DFT results

compound, symmetry, system, functional, remark, "activation energy for Si-vacancy-mediated diffusion at equilibrium under Rh-rich conditions, referenced to the most stable site [eV]", "Si-rich equilibrium activation enthalpy of diffusion via V_Si, with its most stable site as the zero of energy [eV]"
RhSi, Pnma, "dissolved Ga, rich limits set by the pure elements or spontaneous vacancies, ignoring other compounds", PBEsol on r²SCAN geometries, the same calculation in r2SCAN missed its lab check, 2.36, 4.25